First-principles data

PBEsol on HSE06 geometries gives a complex of platinum on a lattice site and an interstitial oxygen atom (Pt_Si–Oᵢ) in Si (charge +1, spin 1/2, about Cs symmetry, nucleus: Si with 1 Pt at 2.33 Å and 3 Si at 2.35 to 2.37 Å, 2.33 Å from the atom with the most spin) (remark: probably depends on the cell's size) a Voronoi spin population of the atom of 0.083 electrons.

DD-PBE0 on HSE06 geometries gives a complex of silicon-site arsenic and an interstitial hydrogen atom (As_Si–Hᵢ) in quartz (SiO₂) [P3₂21, no. 154] (charge -1, spin 1/2, about C1 symmetry, nucleus: Si with 4 O at 1.58 to 1.63 Å, 2.94 Å from the atom with the most spin) (remark: this charge is never the stable one) a Voronoi spin population of the atom of 0.008 electrons.

DD-PBE0 on HSE06 geometries predicts that a carbon–silicon divacancy (VC–VSi) in 4H-SiC (4H polytype, charge -1, spin 1/2, on the quasi-cubic site of C and the quasi-cubic site of Si, about Cs symmetry, nucleus: Si with 4 C at 1.84 to 1.90 Å, 1.84 Å from the atom with the most spin) has a Voronoi spin population of the atom of 0.011 electrons.

PBEsol on HSE06 geometries gives hafnium-site silicon (SiHf) in HfO₂ [Pca2₁, no. 29] (charge +1, spin 1/2, about C1 symmetry, nucleus: Hf with 7 O at 2.01 to 2.48 Å, 2.48 Å from the atom with the most spin) (remark: the electron may be partly the host's own) a Voronoi spin population of the atom of -0.003 electrons.